Computed values

| Compound | Case | Method | Remark | NQCC C_Q for ¹⁷O [MHz] |
|---|---|---|---|---|
| amorphous InGaZnO4 of low density (5.24 g/cm³) | O atom (bonded to 1 In and 2 Zn at 1.91 to 2.01 Å), defect-free, quenched sample 6 | LAK on r²SCAN geometries | such values missed their lab check; a learned potential made the glass; the sign means little, as η is near 1 | -4.31 |